First-principles data

amorphous-phase Si₂N₂O, reaction Si-N + CH3OH → Si-OCH3 + H-N of one molecule with one Si-N bond, for one 1.72 Å Si–N linkage taken as typical, its attacked Si starting with 4 bonds to N and its outgoing N with 3 to Si at 118° and 128° to the linkage, once the molecule has reacted | r2SCAN+rVV10 (remark: a learned potential made the glass; other bonds change too; the attacked bond doesn't fully break) | net atomic charge on the attacked Si (Bader) 3.11 e | Bader charge of the leaving nitrogen -2.04 e | Bader charge of the molecule-derived O -1.46 e | Bader effective charge of the H atom that undergoes transfer 0.48 e